DFT results

| Formula | Symmetry | Case | Method | Remark | ⁶⁷Zn electric quadrupole coupling e²qQ/h [MHz] | Integrated spin magnetization in the atom's Voronoi volume [electrons] |
|---|---|---|---|---|---|---|
| ZnO | - | nearest-neighbor N_O–Cu_Zn pair, charge 0, spin 1, about C1 symmetry, nucleus: Zn with 3 O at 1.96 Å and 1 N at 2.06 Å, 3.16 Å from the atom with the most spin | PBEsol on HSE06 geometries | - | 11.4 | 0.057 |
| InGaZnO4 | P2/m | nearest-neighbor Vac_O–N_O pair, Ga and Zn ordered in rows, charge 0, spin 1/2, on the O site with 2 Ga and 2 Zn at a mean 1.99 Å and the O site with 2 Ga and 2 Zn at a mean 2.03 Å, about C1 symmetry, nucleus: Zn with 4 O at 1.96 to 2.17 Å, 3.32 Å from the atom with the most spin | DD-PBE0 on HSE06 geometries | this charge is never the stable one | 33.9 | 0.146 |